Calculated properties

BaSrSn₂N₄ [#82] was studied in PBEsol (remark: doubtful: the cell and its end members may not have kept one structure), where its BaSnN$_{2}$–SrSnN$_{2}$ mixing energy (I$\bar{4}$2d endmembers as reference) equals 9.866 meV atom⁻¹.